Computed values

## Ba12MgZn5 (space group Immm)
r²SCAN results
mean Bader basin volume (Ba): 42.0 Å³
mean Bader basin volume (Mg): 71.1 Å³
mean Bader basin volume (Zn): 44.8 Å³